Simulation summary

When the (10-10) surface of Ti3Ir2In3 (space group P-62m) (19.0 Å film) is calculated with r2SCAN meta-GGA, the mean distance to the nearest neighbour is 2.690 Å, the distance between the film's outermost nuclei is 17.96 Å and the shortest distance between two atoms is 2.473 Å. We ran optB88-vdW on Hg3Zn3SeTe5 (space group #6) and found that its calculated gap between filled and empty levels is 0.000 eV. When a neutral Au-on-La antisite (14-fold site) in La5Pd2Au (space group I4/mcm) (32-atom cell) is calculated with vdW-DF-cx, the density of states within about 0.4 eV of the Fermi level is 1.144 states/eV per atom. We ran DFT (PBEsol) on Rb2CdZn2O4 (space group #12) (remark: doubtful) and found that its hole mass (harmonic mean over directions) is 1.594 m_e. When a Ge atom occupying an Al lattice site (next to 6 Al, 3 Co, 4 Ir and 1 Rh) in Ir2RhCoAl4 (space group #166) (1 of 16 replaced) is calculated with PBEsol+DMFT, the largest lasting moment of a d shell in the paramagnet is 0.452 μB and the largest instantaneous moment of a d shell is 1.386 μB. We ran DFT (PBEsol) on TaPO5 (space group #129) and found that its elastic constant C44 is 49.90 GPa, its Poisson's ratio (Hill average) is 0.286, its longitudinal speed of sound in a polycrystal is 6.497 km/s, its transverse speed of sound in a polycrystal is 3.555 km/s and its elastic Debye temperature is 517.0 K. We ran r2SCAN meta-GGA on CsCu5Se3(1 0 0) (space group #51) (5.0 Å thick film) and found that its mean distance to the nearest neighbour is 2.496 Å, its distance between the film's outermost nuclei is 4.626 Å and its shortest distance between two atoms is 2.315 Å. When a neutral B antisite on the Pt site (3-fold site) in Pt9Cu3B5 (space group #189) (34-atom supercell, referenced to the pure elements) is calculated with HSE06 hybrid DFT (remark: doubtful: it includes the strain energy of another functional's geometry), the formation energy is 3.5 eV.